{"formula": "low-density SiO2 glass", "case": "one CH4 molecule, at one cell's bottleneck, in a ring of 10 Si and 10 O atoms, centred 2.07 Å from the nearest atom of the undisturbed glass, closest contact H to O 2.31 Å", "xc": "r2SCAN+rVV10", "remark": "not checked against measurements; the glass is a bond-switching model", "permeation energy barrier ΔE_perm (top of the easiest pathway through the glass, with the free gas as zero) [eV]": 0.86, "activation energy for diffusion, from the most stable site to the top of the easiest path through the glass [eV]": 1.13, "ZPE correction to the permeation barrier [eV]": 0.11}
{"formula": "porous organosilicate glass (SiCOH) with two methyl groups to three Si (modelled as Si27C18O45H54)", "case": "one N2 molecule, at one cell's bottleneck, centred 2.82 Å from the nearest atom of the undisturbed glass, closest contact N to H 2.87 Å", "xc": "PBE0-D3(BJ) on r2SCAN+rVV10 geometries", "remark": "not checked against measurements; the glass is a bond-switching model; a lower path may be missing; the top is approximate, as no saddle converged", "permeation energy barrier ΔE_perm (top of the easiest pathway through the glass, with the free gas as zero) [eV]": -0.13, "activation energy for diffusion, from the most stable site to the top of the easiest path through the glass [eV]": 0.08}